transition-state theory on HSE06-D3(BJ)//r2SCAN+rVV10 gives the ligand transfer F* + TiCl4 → Cl* + TiFCl3, which hands Cl to a top Sc atom (originally bonded to 5 F) on ScF3(100) at its fivefold site (1.62 nm² cell) (remark: r2SCAN+rVV10 missed its lab check on barriers; a higher saddle may lie on the way; a lower path may exist; the products lie above the transition state) a base-10 logarithm of the forward rate constant in s⁻¹ at 150 °C, with the adsorbed state as the initial state of 4.7, a base-10 logarithm of the forward rate constant in s⁻¹ at 250 °C, with the adsorbed state as the initial state of 6.4 and a base-10 logarithm of the forward rate constant in s⁻¹ at 350 °C, with the adsorbed state as the initial state of 7.5.
transition-state theory on rev-vdW-DF2//r2SCAN+rVV10 gives the reaction Si3H8(g) → Si2H5* + SiH3* (dissociative adsorption) at two neighbouring top atoms (bare Si and bare Si) on H-terminated Si(111) except at the reaction site (in-plane supercell area 1.15 nm²) (remark: r2SCAN+rVV10 missed its lab check on barriers; a lower path may exist) a base-10 logarithm of the rate constant (s⁻¹) at 800 °C, with the adsorbed state as the initial state of 9.9 and a base-10 logarithm of the rate constant (s⁻¹) at 1000 °C, with the adsorbed state as the initial state of 10.3.
transition-state theory on rev-vdW-DF2//r2SCAN+rVV10 gives the reaction N-GaMe2* + NH3 + NH3 → N-GaMe(NH2)* + CH4 + NH3 (co-reactant's ligand exchange; following N-H* + GaMe3 → N-GaMe2* + CH4; the grafted Ga is bonded to one N and one NH2 of the surface) on (101̄0) surface of GaN with one NH₂ group on each outermost gallium atom and one hydrogen atom on each outermost nitrogen atom (A_cell = 0.99 nm²) (remark: r2SCAN+rVV10 missed its lab check on barriers; a higher saddle may lie on the way; a lower path may exist) a log_10 k(100 °C) for barrier crossing by the adsorbed reactant (k in s⁻¹) of -17.4, a log_10 k(200 °C) for barrier crossing by the adsorbed reactant (k in s⁻¹) of -11.4, a log_10 k(300 °C) for barrier crossing by the adsorbed reactant (k in s⁻¹) of -7.4 and a log_10 k(400 °C) for barrier crossing by the adsorbed reactant (k in s⁻¹) of -4.7.
transition-state theory on HSE06-D3(BJ)//r2SCAN+rVV10 predicts that the ligand transfer F* + AlF(CH3)2 → CH3* + AlF2(CH3), which hands CH3 to a top Zn atom (originally bonded to 4 F and 1 O) on fluorinated wurtzite ZnO(10-10), with 11.9 F per nm² (1.34 nm² cell) (remark: r2SCAN+rVV10 missed its lab check on barriers; a higher saddle may lie on the way; the products lie above the transition state; the surface is metastable, as it has a lower form) has a base-10 logarithm of the forward rate constant in s⁻¹ at 150 °C, with the adsorbed state as the initial state of 4.5, a base-10 logarithm of the forward rate constant in s⁻¹ at 250 °C, with the adsorbed state as the initial state of 5.9 and a base-10 logarithm of the forward rate constant in s⁻¹ at 350 °C, with the adsorbed state as the initial state of 6.9.